| Crystal | Case | Functional | Remark | −E_form per atom of the adsorbed cluster, relative to isolated adatoms (positive = stable) [eV] | Detachment energy of one atom to an isolated adatom [eV] | Energy per atom above the bulk-metal reference [eV] | per-atom atomisation energy of the adsorbed cluster into gas-phase atoms, leaving the clean slab [eV] | Fragmentation energy, N → 3 + 2 atoms, both fragments adsorbed [eV] |
|---|---|---|---|---|---|---|---|---|
| Rh_5 cluster on the clean Ti-terminated TiN(111) surface | most stable cluster geometry obtained, surface reaction not included | DFT-PBEsol | the same calculation in r2SCAN+rVV10 missed its lab check; includes a change of the slab's own moment; a larger cell may hold a lower, longer shape; the slab's magnetism may be an artefact | 0.11 | 0.11 | -0.52 | 7.19 | 0.14 |